Crystal, Symmetry, Method, Calculated Eg [eV]
Ni2FeCo, I-4m2, PBEsol+DMFT, 0.00